Calculated properties

MACE-MPA-0 (machine-learned potential) predicts that tetragonal In4SnPb3 [#121] (remark: doubtful: the cell and its end members may not have kept one structure) has an InSn–InPb mixing energy (I-4m2 endmembers as reference) of -2.675 meV per atom.